First-principles data

At the PBEsol level, the band of the symmetric Al-O stretch of OH bonded to Al (mixed with the Al-O stretch of O bonded to Al and Si; bend of OH bonded to Al; one mode per cell) at the reacting site before the step Al-O-H* + Hf(NMe2)4 → Al-O-Hf(NMe2)3* + HNMe2 (earlier: AlMe3 monomer binds at O-H and loses Me as CH4, then H2O replaces the grafted group's Me with OH, releasing CH4 (twice)) on hydroxylated (101) face of α-cristobalite SiO2 with 4.9 OH nm⁻² present as single silanols (1.6 nm² supercell) (remark: such values missed their lab check in r2SCAN+rVV10; less sure, as it couples to atoms that were held) shows a harmonic wavenumber of 775 cm-1.